{"compound": "amorphous 2:1:1 indium-gallium-zinc oxide", "system": "O atom (bonded to 1 Ga and 3 Zn; 3.37 Å from the defect) at an O vacancy holding two H (charge +2; as one H on metal and a hydroxyl; the missing O was bonded to 1 In, 1 Ga and 2 Zn; nearest metals In at 1.8 Å, Zn at 2.0 Å, Zn at 2.2 Å, Ga at 2.4 Å and Zn at 3.6 Å)", "method": "r²SCAN", "remark": "not checked against measurements; a learned potential made the glass; without the cell's charged background, about 0.2 eV higher per unit of positive charge; with the core hole its sign may differ", "initial-state O 1s core-level binding energy shift relative to the O average in the defect-free film [eV]": 0.51, "defect-induced initial-state shift in the O 1s binding energy of the same atom [eV]": -0.02}
{"compound": "amorphous InGaZnO4 with 6.9 OH groups/nm²", "system": "Ga atom (in CH4GaO; bonded to C and O, and to 2 O of the surface) of the adsorbed product of the step O-GaMe2* + H2O → O-GaMe(OH)* + CH4 (earlier: GaMe3 binds at O-H and loses Me as CH4), coverage 0.86 per nm²", "method": "PBEsol ΔSCF on r²SCAN+rVV10 geometries", "remark": "its lab check passed, but had no case like this; one small patch, and a learned potential made the glass; the surface is metastable, as it has a lower form; the product may have lower forms", "XPS chemical shift of Ga 2p3/2 from the substrate component [eV]": 0.78}
{"compound": "wz-AlN with a cation-site Sc concentration of 16.7%", "system": "(0001) film at -3% biaxial strain, one quasi-random Al40Sc8N48 cell, uniform polarization reversal through the layered hexagonal structure", "method": "r²SCAN", "remark": "not checked against measurements", "ΔE_sw (switching barrier) [meV per formula unit]": 589.0, "E_reversed − E_initial (dopants fixed in place) [meV per formula unit]": 1.6}
{"compound": "amorphous SiO2 with 4.1 OH per nm²", "system": "reaction O-H* + HfCpCl3 → O-Hf(C5H5)Cl2* + HCl (HfCpCl3 = trichloro(cyclopentadienyl)hafnium) at a full inhibitor layer of acetic acid (bound by AcOH + OH* → C2H3O2* + H2O; 3.4 per nm²), 1.45 nm² cell", "method": "r²SCAN+rVV10", "remark": "not checked against measurements; one patch of a glass that a learned potential made; the slab has a lower form", "reaction energy before product desorption, relative to the separated reactants [eV]": 0.56}
{"compound": "clean ruthenium (0001) surface", "system": "reaction [C6H17N2Si]* + Hf(NMe2)4 → NMe2* + [C6H17N2Si]Hf(NMe2)3* (Hf(NMe2)4 = tetrakis(dimethylamido)hafnium) at a full inhibitor layer of bis(dimethylamino)dimethylsilane (bound by SiMe2(NMe2)2 → SiC6H17N2* + ½ H2; 1.9 per nm²), 1.57 nm² cell, gas at 10 Pa", "method": "transition-state theory on optB88-vdW//r²SCAN+rVV10", "remark": "not checked against measurements; from a constrained structure, not a true saddle; the final products' energy is unknown; with estimated vibrations", "log10 of net reaction events per site per second at 150 °C, disregarding competing reactions": -27.1, "log10 of net reaction events per site per second at 250 °C, disregarding competing reactions": -23.2, "log10 of net reaction events per site per second at 350 °C, disregarding competing reactions": -20.5}
{"compound": "diamond cubic Si", "space_group": "Fd-3m", "system": "substitutional Te dopant, charge +1, 1 unpaired electron, no free-carrier scattering", "method": "HSE06 (partly with r²SCAN force constants) + T-matrix and Boltzmann transport", "remark": "the same calculation in r2SCAN missed its lab check on dopants that give free carriers; leaves out scattering by the defect's spin or reorientation; from a small supercell, whose images affect the defect strongly", "defect concentration at which κ_latt(300 K) is 10% below its defect-free value [cm^-3]": 2.1e+18, "defect concentration at which κ_latt(300 K) is 50% below its defect-free value [cm^-3]": 4.6e+19}
{"compound": "a free-standing (010) film of 2 cation layers cut from polar orthorhombic (Pmn21) HfO2", "system": "indexed on a 3.4 × 5.1 × 3.8 Å cell, bare", "method": "one-shot HSE06 on r²SCAN+rVV10 orbitals and geometries", "remark": "this method missed its lab check; the k-mesh can miss a band edge", "ionisation energy I from bulk E_v (mean of top and bottom faces) [eV]": 8.57}
{"compound": "gas-phase dissociative ionization e⁻ + Ta(NEt)Br3 → Ta(NEt)Br2 + Br⁺ + 2 e⁻", "method": "ωB97M-V//ωB97X-D3(BJ)", "remark": "not checked against measurements", "thermochemical onset at 0 K [eV]": 15.83}
{"compound": "clean TiN(100)", "system": "Ru atom (bonded to 7 C) of intact adsorbed tricarbonyl(1,3-cyclohexadiene)ruthenium, coverage 0.86 per nm²", "method": "PBEsol ΔSCF on r²SCAN+rVV10 geometries", "remark": "its lab check passed, but had no case like this; its calibration, in a metal, may not carry over; less sure for a transition metal in a compound", "E_B(Ru 3d5/2) (E_F = 0, calibrated to one experimental line) [eV]": 281.59}
{"compound": "clean molybdenum (110) surface", "system": "MoO2Cl2 adsorbed, 1.12 nm² cell", "method": "r²SCAN+rVV10", "remark": "a structure isn't fully relaxed; the adsorbed molecule has a nearly broken bond", "energy change on adsorption of the intact molecule (negative if bound) [eV]": -5.06}
{"compound": "rock salt Al0.75Sc0.25N with Y on 12.5% of the cation sites", "system": "stress-free, one quasi-random Al30Sc12Y6N48 cell", "method": "r²SCAN", "remark": "not checked against measurements", "cell length a [Å]": 4.318}
{"compound": "gas-phase reaction AlH2(MeCp) → AlH3 + cyclo[C(CH2)CHCHCHCH]", "method": "PBE0-D3(BJ)", "remark": "the same calculation in ωB97M-V missed its lab check on main-group barriers; the saddle lies below the separated products; a bond opens before this saddle, over an unknown barrier", "ΔH‡(298 K), single step [kJ mol⁻¹]": 190.5, "single-step activation entropy at 298 K and 1 bar [J/(mol K)]": -4}
{"compound": "unsupported 5-cation-layer (111) slab cleaved from ferroelectric o-ZrO2 (Pca21)", "system": "polar axis c, with 4 HF taken up on each face per 46 Å² cell", "method": "one-shot HSE06 on r²SCAN+rVV10 orbitals and geometries", "remark": "not checked against measurements; some molecules are loosely bound and turn easily; sensitive to the arrangement of H; the k-mesh can miss a band edge", "ionization potential of the positively poled surface [eV]": 6.90, "IP on the negative side of the polarization [eV]": 9.17, "P+ surface electron affinity [eV]": 2.05, "E_vac − E_CBM at the negative polar face [eV]": 4.31, "theoretical band-gap energy (counting any surface states) [eV]": 4.85}